When SiH2Cl2(ads) on clean Ag(111) (coverage 0.87 per nm², intact) is calculated with rev-vdW-DF2 (remark: the same calculation in r2SCAN+rVV10 missed its lab check), the binding energy to the surface (negative if bound) is -0.35 eV.
When SiH3(NMe2) adsorbed on Si(100)-(2×1), with one Br on each dimer atom (coverage 0.85 per nm², intact) is calculated with ωB97M-V//r2SCAN+rVV10 (remark: not checked against measurements), the binding energy to the surface (negative if bound) is -0.40 eV.
When (CH3)2NNH2 on Ir(111) in the presence of preadsorbed EtCp (1.9 ligands/nm²) (1.61 nm² cell) is calculated with r2SCAN+rVV10//rev-vdW-DF2 (remark: the same calculation in rev-vdW-DF2 missed its lab check on clean surfaces), the ΔE_ads (negative for stable adsorption) is -1.44 eV.
We ran r2SCAN+rVV10//rev-vdW-DF2 on adsorbed CH3 on the aluminum-terminated (110) surface of Al3Ti already bearing 3.6 N(CH3)2 per square nanometer (1.4 nm² cell) (remark: the same calculation in rev-vdW-DF2 missed its lab check on clean surfaces) and found that its ΔE_ads (negative for stable adsorption) is -1.87 eV and its adsorption energy relative to that on the clean surface (positive = destabilized) is -0.11 eV.
We ran r2SCAN+rVV10 on Ta(NMe2)5 adsorbed on amorphous HfO2 with 6.7 F per nm² (coverage 0.84 per nm², intact) (remark: not checked against measurements; one small patch, and a learned potential made the glass; the surface is metastable, as it has a lower form; a bond of the surface opens) and found that its binding energy to the surface (negative if bound) is -1.85 eV.
When Ru(acac)2(CO)2 adsorbed on Al-terminated RuAl(100) precovered with 4.3 C2H5 per nm² (1.61 nm² cell, acac: acetylacetonate) is calculated with RPBE//rev-vdW-DF2 (remark: the same calculation in rev-vdW-DF2 missed its lab check on clean surfaces), the ΔE_ads (negative for stable adsorption) is 2.83 eV.
We ran ωB97M-V//r2SCAN+rVV10 on H2O2 on α-cristobalite SiO2(101) with 4.9 F/nm² (coverage 0.61 per nm², intact) (remark: not checked against measurements) and found that its binding energy to the surface (negative if bound) is -0.39 eV.
When NH3 adsorbed on the Mo(321) surface precovered with 7.2 × 10^14 Br atoms/cm² (1.11 nm² cell) is calculated with optB88-vdW//rev-vdW-DF2 (remark: the same calculation in rev-vdW-DF2 missed its lab check on clean surfaces), the ΔE_ads (negative for stable adsorption) is -1.10 eV and the adsorption energy relative to that on the clean surface (positive = destabilized) is 0.09 eV.
When Mo(C6H6)2* on N(CH3)2-precovered Si-terminated t-MoSi2(112) (3.6 N(CH3)2 per nm²) (1.65 nm² cell) is calculated with RPBE//rev-vdW-DF2 (remark: the same calculation in rev-vdW-DF2 missed its lab check on clean surfaces), the ΔE_ads (negative for stable adsorption) is 0.69 eV and the adsorption energy relative to that on the clean surface (positive = destabilized) is 0.52 eV.
We ran ωB97M-V//r2SCAN+rVV10 on HfCp(NMe2)3 adsorbed on GaN(0001), with NH2 on three in four of the top Ga atoms and NH3 on the rest (coverage 0.95 per nm², intact) (remark: not checked against measurements; the slab has an unscreened polarization field) and found that its binding energy to the surface (negative if bound) is -0.89 eV.
We ran rev-vdW-DF2 on adsorbed C2H2 on Si-terminated Mo3Si(110) carrying 11.8 pre-adsorbed N per nm² (1.35 nm² cell) (remark: this method missed its lab check on clean surfaces; the surface itself rearranges; the layer rearranges into a higher form than its reference, and a lower one may exist; the layer has a lower arrangement that the search missed; may include a further rebuilding of the surface) and found that its ΔE_ads (negative for stable adsorption) is -2.28 eV and its adsorption energy relative to that on the clean surface (positive = destabilized) is 0.02 eV.
We ran optB88-vdW//rev-vdW-DF2 on Al(acac)Cl2 adsorbed on Al-terminated Ni2Al3(10-11) (acac: acetylacetonate) (remark: the same calculation in rev-vdW-DF2 missed its lab check) and found that its ΔE_ads (negative for stable adsorption) is -2.95 eV and its ΔE_form, energy zero set by solid Al and CH4, H2O, HCl and H2 gases is -2.28 eV.
When Co(EtCp)2 adsorbed on Si-terminated CoSi2(111) precovered with 2.0 (EtCp) per nm² (1.49 nm² cell) is calculated with r2SCAN+rVV10//rev-vdW-DF2 (remark: the same calculation in rev-vdW-DF2 missed its lab check on clean surfaces; the search may have missed a lower arrangement of the layer), the ΔE_ads (negative for stable adsorption) is -1.01 eV.
When HCOOH adsorbed on Ru(0001) precovered with 1.3 (Cp) per nm² (1.59 nm² cell) is calculated with RPBE//rev-vdW-DF2 (remark: the same calculation in rev-vdW-DF2 missed its lab check on clean surfaces), the ΔE_ads (negative for stable adsorption) is -0.07 eV.
When W(CO)6 adsorbed on bare Cu(100) (coverage 0.99 per nm², intact) is calculated with vdW-DF2 (remark: the same calculation in r2SCAN+rVV10 missed its lab check; at best metastable, as a reacted form is lower in r2SCAN+rVV10), the binding energy to the surface (negative if bound) is -0.34 eV.
We ran optB88-vdW//rev-vdW-DF2 on Hf(CH3O)(MeCp)2(CH3) adsorbed on Si-terminated HfSi(210) (axes b < c < a) (remark: the same calculation in rev-vdW-DF2 missed its lab check) and found that its ΔE_ads (negative for stable adsorption) is -2.05 eV and its energy of formation from Hf(s), CH4(g), H2O(g) and H2(g) is 8.98 eV.